DFT results

## FeNi6(10-11) surface (No. 148), thickness t = 4.1 Å
GGA-PBEsol results
surface energy γ: 2.82 J/m2

## ferrite (elemental iron), manganese substitutional, 1 of 32 replaced
r²SCAN results
DOS within ~0.4 eV of EF: 0.786 states/eV per atom
electron spin polarization in an energy window around EF: -64.64 %
total spin magnetic moment of the cell: 85.69 μB
highest spin moment of any atom: 3.433 μB

## Cu5In (No. 189)
r2SCAN+D3(BJ)-ATM results
volume per atom: 12.9 A^3/atom

## AlGaLa4Ru4 (No. 5)
r²SCAN results
theoretical density: 7.917 g/cc
mean distance to the closest neighbouring atom: 2.592 Å
a-axis length: 10.16 Å
b lattice parameter: 5.930 Å
lattice parameter c: 7.885 Å
conventional unit-cell parameter β: 111.1 deg